Simulation summary

When I at the S position (IS) in ordered MoS₀.₅Se₁.₅ (P3m1, No. 156) (1 in 4) is calculated with PBE+D3(BJ), the a-axis length is 3.262 Å, the lattice parameter c is 12.81 Å, the mean distance between the dopant and its 3 nearest neighbours is 2.759 Å and the per-atom volume change ΔV/V0 is 3.106 %.

When the (112̄0) facet of ZnCd₂SeTe₂ (P3m1, No. 156) (4.4 Å film) is calculated with HSE06@PBE, the computed Eg^dir is 2.769 eV.